We ran HISS on Zr2Hf4Mg3N3 [#2] (remark: doubtful) and found that its enthalpy of mixing ΔH_mix from the C2/m end members MgZr2N and MgHf2N is -2.300 meV atom⁻¹. When Mg3HfZr5N3 [Cm] is calculated with PET-OMAD-S (machine-learned potential) (remark: doubtful), the enthalpy of mixing ΔH_mix from the C2/m end members MgZr2N and MgHf2N is -0.666 meV atom⁻¹.